Computed values

Crystal, System, Functional, Remark, "Ga 1s binding energy shift in the initial-state approximation, relative to the Ga mean in the pristine film [eV]", "ΔE_B(Ga 1s, initial state) with respect to the same site in the defect-free cell [eV]"
a-InGaZnO (In:Ga:Zn = 3:2:1), "Ga atom (bonded to 4 O; 2.37 Å from the defect) at an O vacancy holding two H (charge +2; as one H on metal and a hydroxyl; the missing O was bonded to 2 In and 1 Ga; nearest metals In at 2.0 Å, In at 2.1 Å, Ga at 2.8 Å, Ga at 3.0 Å and Ga at 3.4 Å)", DFT-r2SCAN, "not checked against measurements; a learned potential made the glass; without the cell's charged background, about 0.2 eV higher per unit of positive charge; with the core hole its sign may differ", 0.36, 0.34
amorphous Ga-Zn oxide (Ga:Zn = 5:1), "Ga atom (with a share of the trapped electrons; neighbours O at 1.86, 1.90 and 1.94 Å; nearest metal Ga at 2.46 Å; 1.56 Å from the defect) at an O vacancy (charge 0; the missing O was bonded to 3 Ga and 1 Zn; nearest metals Ga at 1.6 Å, Ga at 1.8 Å, Ga at 2.1 Å, Zn at 2.7 Å and Ga at 3.5 Å)", DFT-r2SCAN, not checked against measurements; a learned potential made the glass; with the core hole its sign may differ, 0.06, -0.05
amorphous GaZnO_x (Ga/Zn = 2/1), "Ga atom (bonded to 4 O; 3.74 Å from the defect) at an O vacancy holding one H (charge +1; as H on metal; the missing O was bonded to 2 Ga and 1 Zn; nearest metals Ga at 2.1 Å, Zn at 2.4 Å, Ga at 2.5 Å, Ga at 2.6 Å and Zn at 3.2 Å)", DFT-r2SCAN, "not checked against measurements; a learned potential made the glass; without the cell's charged background, about 0.2 eV higher per unit of positive charge; with the core hole its sign may differ", 0.74, 0.29
amorphous InGaO_x (In/Ga = 1/2), "Ga atom (bonded to 4 O; 3.34 Å from the defect) at an O vacancy holding one H (charge -1; as H on metal; the missing O was bonded to 1 In and 3 Ga; nearest metals Ga at 1.4 Å, Ga at 2.0 Å, Ga at 2.3 Å, In at 3.1 Å and Ga at 3.3 Å)", DFT-r2SCAN, "not checked against measurements; a learned potential made the glass; metals trap two of the electrons, and in HSE06 such forms are almost never as stable as charge +1; without the cell's charged background, about 0.2 eV higher per unit of positive charge; with the core hole its sign may differ", -0.01, -0.30
low-density amorphous InGaZnO4 (4.75 g/cm³), "Ga atom (bonded to 4 O; 3.83 Å from the defect) at an O vacancy holding one H (charge +1; as H on metal; the missing O was bonded to 2 In and 1 Ga; nearest metals Ga at 1.7 Å, In at 2.2 Å, In at 2.3 Å, Ga at 3.0 Å and Zn at 3.1 Å)", DFT-r2SCAN, "not checked against measurements; a learned potential made the glass; without the cell's charged background, about 0.2 eV higher per unit of positive charge; with the core hole its sign may differ", 0.06, -0.09
amorphous GaZnO_x (Ga/Zn = 1/1), "Ga atom (bonded to 4 O; 3.73 Å from the defect) at an O vacancy (charge +2; the missing O was bonded to 2 Ga and 1 Zn; nearest metals Zn at 2.1 Å, Ga at 2.1 Å, Ga at 2.5 Å, Ga at 3.1 Å and Ga at 3.7 Å)", DFT-r2SCAN, "not checked against measurements; a learned potential made the glass; includes a lasting rearrangement of the glass; without the cell's charged background, about 0.2 eV higher per unit of positive charge; with the core hole its sign may differ", -0.25, -0.28
amorphous InGaO_x (In/Ga = 3/1), "Ga atom (bonded to 4 O; 2.36 Å from the defect) at interstitial H (charge -1; as a hydroxyl; nearest metals Ga at 2.4 Å, In at 2.4 Å, In at 2.5 Å, In at 2.7 Å and In at 3.5 Å)", DFT-r2SCAN, "not checked against measurements; a learned potential made the glass; metals trap two of the electrons, and in HSE06 such forms are almost never as stable as charge +1; includes a lasting rearrangement of the glass; without the cell's charged background, about 0.2 eV higher per unit of positive charge; with the core hole its sign may differ", 0.00, 0.09
a-InGaZnO (In:Ga:Zn = 2:3:1), "Ga atom (with a share of the trapped electrons; neighbours O at 1.87, 1.89 and 1.93 Å; nearest metal In at 2.69 Å; 1.6 Å from the defect) at an O vacancy (charge 0; the missing O was bonded to 1 In and 2 Ga; nearest metals Ga at 1.6 Å, In at 1.7 Å, Ga at 2.8 Å, Ga at 3.2 Å and Ga at 3.6 Å)", DFT-r2SCAN, not checked against measurements; a learned potential made the glass; includes a lasting rearrangement of the glass; with the core hole its sign may differ, 0.23, 0.14
a-InGaZnO (In:Ga:Zn = 5:1:3), "Ga atom (bonded to 4 O; 2.92 Å from the defect) at interstitial H (charge -1; as H on metal; nearest metals Zn at 1.7 Å, In at 1.9 Å, Zn at 2.5 Å, Ga at 2.9 Å and In at 3.2 Å)", DFT-r2SCAN, "not checked against measurements; a learned potential made the glass; usually not the lowest form at this charge; without the cell's charged background, about 0.2 eV higher per unit of positive charge; with the core hole its sign may differ", 0.37, -0.11
amorphous InGaO_x (In/Ga = 1/5), "Ga atom (bonded to 4 O; 3.53 Å from the defect) at an O vacancy with two H 4.0 and 5.8 Å away (charge +2; as one H on metal and a hydroxyl; the missing O was bonded to 3 Ga; the metals nearest to the vacant site are Ga at 2.1 Å, Ga at 2.2 Å, Ga at 2.6 Å, Ga at 2.8 Å and Ga at 3.0 Å)", DFT-r2SCAN, "not checked against measurements; a learned potential made the glass; includes a lasting rearrangement of the glass; without the cell's charged background, about 0.2 eV higher per unit of positive charge; with the core hole its sign may differ", 0.22, 0.34
a-InGaZnO (In:Ga:Zn = 2:1:3), "Ga atom (bonded to 4 O; 3.98 Å from the defect) at interstitial H (charge +1; as a hydroxyl; nearest metals Zn at 2.5 Å, Zn at 2.5 Å, Zn at 2.6 Å, In at 2.7 Å and In at 3.2 Å)", DFT-r2SCAN, "not checked against measurements; a learned potential made the glass; includes a lasting rearrangement of the glass; without the cell's charged background, about 0.2 eV higher per unit of positive charge; with the core hole its sign may differ", 0.32, 0.03
a-InGaZnO (In:Ga:Zn = 1:1:4), "Ga atom (bonded to 4 O; 3.24 Å from the defect) at an O vacancy holding two H (charge 0; as two H on metals; the missing O was bonded to 1 In, 1 Ga and 2 Zn; nearest metals Ga at 1.8 Å, Zn at 2.1 Å, In at 2.4 Å, Zn at 2.6 Å and Ga at 3.3 Å)", DFT-r2SCAN, not checked against measurements; a learned potential made the glass; with the core hole its sign may differ, -0.25, 0.07
amorphous In-Ga-Zn oxide (In:Ga:Zn = 3:1:1), "Ga atom (bonded to 4 O; 3.82 Å from the defect) (the higher in shift of 2 such) at interstitial H (charge -1; as a hydroxyl; nearest metals Ga at 2.6 Å, Ga at 2.7 Å, In at 2.7 Å, In at 2.8 Å and In at 3.2 Å)", DFT-r2SCAN, "not checked against measurements; a learned potential made the glass; metals trap two of the electrons, and in HSE06 such forms are almost never as stable as charge +1; without the cell's charged background, about 0.2 eV higher per unit of positive charge; with the core hole its sign may differ", 0.06, -0.12
amorphous Ga2O3, "Ga atom (bonded to 4 O; 3.61 Å from the defect) at an O vacancy (charge 0; the missing O was bonded to 3 Ga; nearest metals Ga at 1.4 Å, Ga at 1.6 Å, Ga at 2.3 Å, Ga at 3.1 Å and Ga at 3.6 Å)", DFT-r2SCAN, not checked against measurements; a learned potential made the glass; with the core hole its sign may differ, 0.42, 0.11
amorphous InGaO_x (In/Ga = 1/1), "Ga atom (bonded to 5 O; 2.06 Å from the defect) at an O vacancy (charge +2; the missing O was bonded to 1 In and 2 Ga; nearest metals Ga at 2.1 Å, In at 2.3 Å, Ga at 2.4 Å, Ga at 3.0 Å and In at 3.5 Å)", DFT-r2SCAN, "not checked against measurements; a learned potential made the glass; without the cell's charged background, about 0.2 eV higher per unit of positive charge; with the core hole its sign may differ", 0.17, 0.19
a-InGaZnO (In:Ga:Zn = 1:3:6), "Ga atom (neighbours O at 1.83, 1.85 and 1.85 Å; H at 1.58 Å; nearest metal Zn at 2.95 Å; 1.58 Å from the defect) at interstitial H (charge -1; as H on metal; nearest metals Ga at 1.6 Å, Ga at 2.0 Å, Ga at 2.9 Å, In at 3.0 Å and Zn at 3.3 Å)", DFT-r2SCAN, "not checked against measurements; a learned potential made the glass; usually not the lowest form at this charge; without the cell's charged background, about 0.2 eV higher per unit of positive charge; with the core hole its sign may differ", -0.24, 0.03